Simulation summary

Sr2MnOsO6 (C2/m) was studied in r2SCAN meta-GGA, where its volume equals 12.0 Å³/atom.
gamma-NaAlO₂ was studied in r2SCAN meta-GGA, where its shear modulus equals 42.9 GPa and its Young's modulus equals 110 GPa.
CsMn₄As₃ (P4/mmm) was studied in r²SCAN+rVV10, where its formation energy equals -0.58 eV/atom.
layered LiCrO₂ was studied in r²SCAN+U, where its gain of a spin spiral over the lowest collinear order equals 0.9 meV per magnetic atom, its twist of the spin spiral equals 410 ° per nm, its period of the spin spiral equals 9 Å and its angle from collinear of the spiral's nearest spins that turn equals 61 °.